Ta4Nb7 (P-1), at 12 GPa by PBEsol -> average volume per atom 16.6 Å^3/atom